zinc-blende Si0.5Ge0.5, gold incorporated on the silicon sublattice (AuSi), ordered alloy, total magnetic moment 1 μB for q = 0 and 0 μB for q = -1 by HSE06 (remark: the spin is unsure) -> generalised configuration coordinate offset ΔQ between the 0 and -1 charge states 2.21 amu^½ Å, largest single-atom relaxation between charge states 0 and -1 0.09 Å
monoclinic HfO2 (space group P21/c, No. 14), hydrogen–vacancy complex (H_{i}–V_{Hf}), total magnetization (μB): 0 for q = -1, 1 for q = -2, metastable minimum for q = -2 by DD-r2SCAN (remark: one charge is never the lowest (negative U)) -> generalised configuration coordinate offset ΔQ between the -1 and -2 charge states 6.61 amu^½ Å, largest single-atom relaxation between charge states -1 and -2 0.87 Å
cubic Sc2O3 (space group Ia-3), Mg on Sc's site, on the Sc site with 6 O neighbours at a mean 2.12 Å, net spin 2 μB at charge +1 and 1 μB at charge 0 by DD-r2SCAN (remark: the same atoms are lower as another defect) -> generalised configuration coordinate offset ΔQ between the +1 and 0 charge states 2.19 amu^½ Å, largest single-atom relaxation between charge states +1 and 0 0.22 Å
m-ZrO2, antimony incorporated on the zirconium sublattice (SbZr), spin magnetic moments of 0 and 1 μB in charge states +1 and 0, respectively by HISS (remark: one charge is never the lowest (negative U)) -> generalised configuration coordinate offset ΔQ between the +1 and 0 charge states 2.75 amu^½ Å, largest single-atom relaxation between charge states +1 and 0 0.33 Å
low quartz (SiO2), sulfur–fluorine complex (SO–FO), total magnetization (μB): 1 for q = 0, 0 for q = -1, metastable minimum for q = 0 by DD-r2SCAN (remark: it has rearranged away from the named sites; one charge is never the lowest (negative U)) -> generalised configuration coordinate offset ΔQ between the 0 and -1 charge states 9.66 amu^½ Å, largest single-atom relaxation between charge states 0 and -1 0.76 Å
w-AlN, vacancy–magnesium complex (VAl–MgAl), spin magnetic moments of 2 and 3 μB in charge states 0 and -1, respectively by DD-r2SCAN (remark: the spin is unsure; may be a broken-symmetry spin state) -> generalised configuration coordinate offset ΔQ between the 0 and -1 charge states 1.20 amu^½ Å, largest single-atom relaxation between charge states 0 and -1 0.15 Å
diamond cubic Si (space group Fd-3m, No. 227), substitutional technetium (TcSi), spin magnetic moments of 1 and 0 μB in charge states 0 and -1, respectively by HISS -> generalised configuration coordinate offset ΔQ between the 0 and -1 charge states 0.63 amu^½ Å, largest single-atom relaxation between charge states 0 and -1 0.04 Å
InGaZnO4 (space group P2/m), Li on Zn's site next to N on O's site, with its cations ordered, on the O site with 2 Ga + 2 Zn neighbours at a mean 2.03 Å, net spin 2 μB at charge +2 and 1 μB at charge +1, in a metastable form at charge +2 by r2SCAN (remark: one charge is never the lowest (negative U); one charge would lose its carrier to a band) -> generalised configuration coordinate offset ΔQ between the +2 and +1 charge states 4.61 amu^½ Å, largest single-atom relaxation between charge states +2 and +1 0.43 Å
N_O defect near the interface between amorphous Al2O3 and the amorphous InGaZn4O7 beneath it, interface 1, depth 5.2 Å into a-Al2O3, 3 aluminum neighbors by HSE06 (remark: one site in one model; this method missed its lab check; includes rebonding) -> mass-weighted structural difference between the equilibrium geometries in charge states +1 and -1 9.0 amu^½ Å
bixbyite In2O3, vacancy–magnesium complex (VIn–MgIn), In sites with 6 O ligands, mean bond length 2.18 Å, and 6 O ligands, mean bond length 2.19 Å, net spin moment 2 μB when the charge is 0 and 1 μB when it is -1 by r2SCAN -> generalised configuration coordinate offset ΔQ between the 0 and -1 charge states 4.33 amu^½ Å, largest single-atom relaxation between charge states 0 and -1 0.57 Å
S_O near the amorphous Al2O3/MoS2 monolayer heterointerface, interface 1, depth 3.6 Å into a-Al2O3, 3 aluminum neighbors by HSE06+D3(BJ) (remark: one site in one model; a metastable level; includes a wider rearrangement of the stack; not converged with the cell's size; this method missed its lab check; includes rebonding) -> mass-weighted structural difference between the equilibrium geometries in charge states +2 and +1 6.2 amu^½ Å
α-Al2O3, nitrogen interstitial defect (N_{i}), total magnetization (μB): 1 for q = 0, 0 for q = -1, metastable minimum for q = -1 by HISS -> generalised configuration coordinate offset ΔQ between the 0 and -1 charge states 1.61 amu^½ Å, largest single-atom relaxation between charge states 0 and -1 0.21 Å